Computed values

r2SCAN+rVV10 predicts that H2O adsorbed on a full inhibitor layer of acetic acid (bound by AcOH + OH* → C2H3O2* + H2O; 5.4 per nm²) on OH-terminated amorphous Al2O3 (7.2 OH nm⁻²) (1.11 nm² cell) (remark: one patch of a glass that a learned potential made; the slab has a lower form) has a shortest distance from the molecule's O to the surface's Al of 1.85 angstrom, a shortest distance from the molecule's H to the surface's O of 1.51 angstrom, a max. Δd/d_0 of the molecule's O-H bonds on adsorption of 6 % and a Bader charge of the adsorbate of -0.08 e.